Task: estimate the r2SCAN ΔSCF on r2SCAN+rVV10 geometries result for a surface Ta atom (bonded to 4 N, and to Cl of the adsorbate; 0.1 Å above the adsorbate-free surface's top heavy atom) beside reacted SiCl2 (split into ClSi (on N and Ta) and Cl (on Ta)) on bare cubic TaN(100), distorted (coverage 0.65 per nm²) (remark: its lab check passed, but had no case like this; the thin slab distorts; the surface is metastable, as it has a lower form; includes a rearrangement of the slab; the slab is probably too thin, so it may be 0.4 eV off; other products may be lower).
Answer: Ta 4f7/2 relative binding energy (substrate line set to zero) 0.10 eV, initial-state component of the Ta 4f7/2 binding energy shift with respect to the substrate line 0.01 eV and Ta 4f7/2 final-state shift vs. the substrate line 0.09 eV